According to HSE06, a Si dangling bond (backed by three Si, a centre of the Pb family) near the interface of SiO2 on Si0.75Ge0.25(110) strained to Si (0.9 Å into the Si0.75Ge0.25 from interface 1, total charge +1, reaction: Si-H → bare Si + H in a nearby bond) (remark: one path at one site in one model; this method missed its lab check) has an energy of the transition state relative to the neutral passivated site alone and a hole at the valence edge of Si0.75Ge0.25 of 2.73 eV and an energy of the final state relative to the neutral passivated site alone and a hole at the valence edge of Si0.75Ge0.25 of 1.99 eV.